DFT results

Compound; Space group; Case; Theory; Result; experiment
trigonal silver indium telluride; P3m1; ε_biax = -0.8% in the (0001) plane; DFT-PBEsol; "length of lattice vector a 4.522 Å; lattice parameter c 7.431 Å; mass per unit volume 6.030 g/cm3; average distance from each atom to its closest neighbor 2.730 Å; min. Te–1NN distance 2.684 Å; maximum distance from Te to its first-shell neighbors 2.898 Å"; unstrained AgInTe2 (chalcopyrite, I-42d): density = 6.12 g/cm³ (X-ray)
hexagonal niobium ditelluride; P6_3/mmc; -; r2SCAN+rVV10; "length of lattice vector a 3.702 Å; lattice parameter c 27.16 Å; mass per unit volume 7.174 g/cm3; average distance from each atom to its closest neighbor 2.800 Å"; NbTe2 (C2/m): density = 7.6 g/cm³
tetragonal Fe2Al3; I4/mmm; -; DFT-r2SCAN; "length of lattice vector a 2.917 Å; lattice parameter c 14.21 Å; mass per unit volume 5.292 g/cm3; average distance from each atom to its closest neighbor 2.428 Å"; -
monoclinic Sr2CrNbO6; C2/m; NM calculation; DFT-PBEsol; "length of lattice vector a 9.534 Å; lattice constant b 5.504 Å; lattice parameter c 5.505 Å; mass per unit volume 5.859 g/cm3; average distance from each atom to its closest neighbor 2.084 Å"; -